We ran r²SCAN on platinum in an interstitial position (Pt<sub>i</sub>) in ordered Ga<sub>0.875</sub>Al<sub>0.125</sub>As (space group F-43m, cubic) (ordered phase of the alloy) and found that its Bader charge of the Pt atom (defect charge +1) is -0.78 e and its Bader charge of the Pt atom (defect charge 0) is -0.82 e.